DFT results

compound	system	theory	remark	¹⁷O NMR quadrupolar coupling parameter C_Q [MHz]
amorphous phase of InGaZnO4 (270 K/ps quench)	O atom (bonded to 2 Ga and 2 Zn; 3.77 Å from the defect) at an O vacancy holding one H (charge -1; as H on metal; the missing O was bonded to 2 In, 1 Ga and 1 Zn; nearest metals Zn at 1.8 Å, In at 1.8 Å, Ga at 1.9 Å, In at 2.7 Å and Ga at 3.3 Å)	HSE06 on r2SCAN geometries	such values missed their lab check; a learned potential made the glass; it may ionize in a larger cell; metals trap two of the electrons, and in HSE06 such forms are almost never as stable as charge +1; includes a lasting rearrangement of the glass	-2.81